With DFT-r2SCAN, we obtain for CaSnCl6 (R-3) a calculated lowest direct bandgap of 3.424 eV.